DFT results

Bi3GaS3Te3 (Pm), -1.2% isotropic strain within the (001) plane; GW (G0W0 from r²SCAN); energy at which optical absorption first reaches 10 per micrometre: 2.033 eV; reflectance at 589 nm: 44.91 %; refractive index at 589 nm: 4.977; imaginary part of the refractive index at 589 nm: 0.645; refractive index at 193 nm: 0.928; imaginary part of the refractive index at 193 nm: 1.820